- wurtzite GaN, aluminum dopant on a gallium site adjacent to a vacancy on the gallium sublattice (Al$_\text{Ga}$–V$_\text{Ga}$), charge -1, spin 1, about C1 symmetry, nucleus: Ga with 4 N at 1.93 to 1.98 Å, 1.93 Å from the atom with the most spin: r2SCAN on HSE06 geometries (remark: the isotropic part lacks core polarization; in a test radical the isotropic part was over 25% off the all-electron value) gallium-69 contact hyperfine constant -47.5 MHz, ⁶⁹Ga anisotropic hyperfine parameter b (A∥ = a + 2b) 0.46 MHz